Compound	Symmetry	Case	Method	Remark	Result
InScTe2	P-3m1, trigonal	superlattice, 1/1 stacking	DFT (r2SCAN)	-	atomic volume 31.5 Å^3/atom
TaMnFe	Imma	-	DFT (r2SCAN)	-	density 12.78 g/cm³; average nearest-neighbour interatomic distance 2.488 Å; unit cell dimension a 4.668 Å; lattice parameter b 4.838 Å; lattice parameter c 6.714 Å; mean separation ⟨d⟩ between tantalum and its 16 closest neighbors 2.817 Å
AlB2-type WB2	P6/mmm	-	DFT (LDA)	doubtful: it includes the strain energy of another functional's geometry	formation enthalpy -0.14 eV/atom
B2TiV	Pmc21, orthorhombic	superlattice, 2/2 stacking	DFT (r2SCAN)	-	density 5.105 g/cm³; average nearest-neighbour interatomic distance 2.031 Å; unit cell dimension a 2.993 Å; lattice parameter b 4.455 Å; lattice parameter c 5.877 Å; mean separation ⟨d⟩ between vanadium and its 7 closest neighbors 2.306 Å
ordered CdSe0.5S0.5	P3m1, trigonal	superlattice, 1/1 stacking	PET-OMAD-S (machine-learned potential)	-	atomic volume 26.4 Å^3/atom
Cu4Pd3Pt3	P2/m, monoclinic	superlattice, 1/1 stacking	hybrid DFT (HSE06)	-	atomic volume 13.9 Å^3/atom
Co2Fe4MnNi	Pmmm, orthorhombic	superlattice, 1/1 stacking	SevenNet-l3i5 (machine-learned potential)	doubtful: it relaxed to a cell whose proportions differ from the given one's by over 8%	Voigt–Reuss–Hill shear modulus 77.53 GPa; Hill Young's modulus E_H 210.4 GPa; ν_VRH 0.357; aggregate compressional wave velocity V_P 6.329 km s⁻¹; transverse elastic wave velocity in the polycrystal 2.986 km s⁻¹; θ_D from elastic constants 451.8 K
3R-copper(I) aluminate	-	-	DFT (r2SCAN)	-	median of the energy distribution of optical transitions 4.970 eV
Ca4LaLuGe2N2	P4/mmm	1 + 1 superlattice	DFT (r2SCAN)	-	formation enthalpy -1.08 eV/atom
CoIr4Ni2Pt	P-4m2, tetragonal	superlattice, 2/2 stacking	hybrid DFT (HSE06)	-	electronic density of states near the Fermi level (within about 0.4 eV) 0.755 states/eV per atom
chromium thiochloride	-	isolated sheet, bilayer, 180° twist, Cl on top of Cr	TM	-	maximum site-projected spin moment 2.969 μB
AlGaSSeTe	Cc, monoclinic	superlattice, 1/1 stacking	PET-OMAD-S (machine-learned potential)	-	θ_D from elastic constants 206.3 K